Computed values

Compound & Theory & Remark & Dielectric layer mass density [g/cm³] & ion-clamped dielectric constant of the insulator \\
\hline
Lu$_{0.9}$Si$_{0.1}$O$_{1.55}$/4H-SiC heterojunction & DFT-r2SCAN & a learned potential made the glass & 8.596 & 3.506 \\
BO$_{1.09}$N$_{0.27}$/GaN heterojunction & DFT-r2SCAN & a learned potential made the glass & 1.680 & 2.234 \\
amorphous Zr0.7Al0.3O1.85 on monolayer WS2 & DFT-r2SCAN & a learned potential made the glass; this method failed its lab check & 4.710 & 4.056 \\
Ga$_{0.7}$P$_{0.3}$O$_{1.8}$/Si heterojunction & DFT-r2SCAN & a learned potential made the glass; this method failed its lab check & 3.506 & 2.563 \\
Si$_{0.8}$Sr$_{0.2}$O$_{1.31}$N$_{0.33}$/GaN heterojunction & DFT-r2SCAN & a learned potential made the glass & 2.853 & 2.577 \\
Er$_{0.6}$Sc$_{0.4}$O$_{1.5}$/InAlAs$_2$ heterojunction & DFT-r2SCAN & a learned potential made the glass; this method failed its lab check & 6.895 & 3.907 \\
amorphous Ta0.9Sr0.1O2.35 on 4H-SiC & DFT-r2SCAN & a learned potential made the glass & 6.821 & 3.843 \\
Zr$_{0.7}$Ta$_{0.3}$O$_{2.15}$/4H-SiC heterojunction & DFT-r2SCAN & a learned potential made the glass & 5.855 & 4.236 \\
B$_{0.9}$Si$_{0.1}$O$_{1.55}$/GaN heterojunction & DFT-r2SCAN & a learned potential made the glass & 1.567 & 1.916 \\
Sc$_2$Zr$_2$O$_7$/GaAs heterojunction & DFT-r2SCAN & a learned potential made the glass; this method failed its lab check & 4.495 & 4.318 \\
Y$_{0.6}$Ga$_{0.4}$O$_{0.91}$N$_{0.39}$/4H-SiC heterojunction & DFT-r2SCAN & a learned potential made the glass & 5.061 & 4.347 \\
Al$_{0.6}$Be$_{0.4}$O$_{1.3}$/GaN heterojunction & DFT-r2SCAN & a learned potential made the glass & 2.639 & 2.576 \\
B$_{0.6}$Dy$_{0.4}$O$_{0.91}$N$_{0.39}$/4H-SiC heterojunction & DFT-r2SCAN & a learned potential made the glass & 5.282 & 3.423 \\
La$_{0.6}$Y$_{0.4}$O$_{1.5}$/GaN heterojunction & DFT-r2SCAN & a learned potential made the glass & 5.684 & 4.064 \\
Ge$_{0.9}$Dy$_{0.1}$O$_{1.95}$/4H-SiC heterojunction & DFT-r2SCAN & a learned potential made the glass & 4.085 & 2.720 \\
amorphous Hf0.8Si0.2O2 on monolayer WSe2 & DFT-r2SCAN & a learned potential made the glass; this method failed its lab check & 7.285 & 3.510 \\
amorphous Si0.7Sr0.3O1.24N0.31 on GaN & DFT-r2SCAN & a learned potential made the glass & 3.085 & 2.659 \\
Tm$_2$O$_3$/SiGe heterojunction & DFT-r2SCAN & a learned potential made the glass; this method failed its lab check & 8.942 & 3.737 \\
Be$_x$Ba$_{1-x}$O (x = 0.9)/4H-SiC heterojunction & DFT-r2SCAN & a learned potential made the glass & 3.040 & 2.736 \\
Ta$_{0.8}$B$_{0.2}$O$_{2.3}$/GaN heterojunction & DFT-r2SCAN & a learned potential made the glass & 6.099 & 3.602 \\
SiO$_2$/InGaSb$_2$ heterojunction & DFT-r2SCAN & a learned potential made the glass; this method failed its lab check & 2.308 & 2.179 \\
Zr$_{0.7}$Nb$_{0.3}$O$_{1.31}$N$_{0.56}$/4H-SiC heterojunction & DFT-r2SCAN & a learned potential made the glass & 5.331 & 5.913 \\
amorphous MgZnO2 on Si & DFT-r2SCAN & a learned potential made the glass; this method failed its lab check & 4.159 & 3.483 \\
La$_{0.7}$Zn$_{0.3}$O$_{1.35}$/4H-SiC heterojunction & DFT-r2SCAN & a learned potential made the glass & 5.964 & 4.130 \\
In$_{0.7}$Hf$_{0.3}$O$_{1.65}$/4H-SiC heterojunction & DFT-r2SCAN & a learned potential made the glass & 7.425 & 4.184 \\
Si$_{0.9}$Mg$_{0.1}$O$_{1.9}$/GaN heterojunction & DFT-r2SCAN & a learned potential made the glass & 2.335 & 2.215 \\
P$_{0.5}$Sc$_{0.5}$O$_{1.22}$N$_{0.52}$/4H-SiC heterojunction & DFT-r2SCAN & a learned potential made the glass & 2.894 & 3.411 \\
Hf$_{0.7}$Sc$_{0.3}$O$_{1.85}$/4H-SiC heterojunction & DFT-r2SCAN & a learned potential made the glass & 7.627 & 4.119 \\
Nd$_{0.6}$Ti$_{0.4}$O$_{1.7}$/GaN heterojunction & DFT-r2SCAN & a learned potential made the glass & 5.634 & 4.263 \\
amorphous Be0.6La0.4O1.03N0.11 on GaN & DFT-r2SCAN & a learned potential made the glass & 4.877 & 3.791 \\
amorphous Nb2Ti2O9 on InGaAs2 & DFT-r2SCAN & a learned potential made the glass; this method failed its lab check & 3.200 & 3.854 \\
SnO$_2$/ML WS$_2$ heterojunction & DFT-r2SCAN & a learned potential made the glass; this method failed its lab check & 6.070 & 4.115 \\